Formula & Symmetry & Case & Functional & Remark & E$_{form}$ (E$_F$ at midgap) [eV] & Thermodynamically stable charge state at E$_F$ = E$_{VBM}$ + E$_g$/2 [e] \\
\hline
luzonite Ga3AlAs4 & P-43m & Ta on Al's site, an ordered alloy, with the pure elements as reservoirs & r2SCAN with HSE06 band edges & not checked against measurements & 2.60 & 0.00 \\